| formula | space group | case | functional | work function [eV] |
|---|---|---|---|---|
| tetragonal Au₄GaSnSb₂ | No. 139 | (1 0 0) surface, slab thickness = 14.0 Å | HSE | 4.53 |